formula  symmetry  system  functional  total magnetic moment per cell [μ_B]  maximum local spin moment [μ_B]
Ta2O5  Pbam  Zr substituting for Ta, 1 in 8  GGA-PBEsol  1.005  0.106